Within r2SCAN+rVV10, a gain peak (mostly the Si-H stretch of SiH bonded to Ge and two Si) in the infrared difference spectrum (after less before, reacting groups only, field normal to the surface, 20 cm-1 line width) of the step SiH3Cl(g) → SiH2Cl* + H* (at the two atoms of one dimer (bare Si and bare Ge)) on Si(001)-2×1 surface without adsorbates (2.4 nm² cell) (remark: not checked against measurements; the product may have lower forms) is found to have an infrared intensity gained (per cell, as that of one line of the same height) of 9.3 km/mol.
Within r2SCAN+rVV10, a gain peak (mostly the symmetric C-H stretch of CH3 bonded to N) in the infrared difference spectrum (after less before, reacting groups only, field normal to the surface, 20 cm-1 line width) of the step O-SiMe3* + SiH(NMe2)3 → O-SiH(NMe2)2* + SiMe3(NMe2) (earlier: SiMe3(NMe2) binds at O-H and loses NMe2 as HNMe2) on α-cristobalite SiO2(101) with 4.9 single silanols per nm² (1.6 nm² cell) (remark: not checked against measurements; the product may have lower forms) is found to have an infrared intensity gained (per cell, as that of one line of the same height) of 44 km/mol.
Within r2SCAN+rVV10, a gain peak (mostly the antisymmetric deformation of CH3 bonded to N; the 3rd highest in wavenumber of 3 such) in the infrared difference spectrum (after less before, reacting groups only, field normal to the surface, 20 cm-1 line width) of the step Hf(NMe2)4 → Hf(NMe2)3* + NMe2* on Ru(0001), with a quarter layer of O in hcp hollows (2×2) (1.0 nm² cell) (remark: not checked against measurements; the product may have lower forms) is found to have an infrared intensity gained (per cell, as that of one line of the same height) of 2.3 km/mol.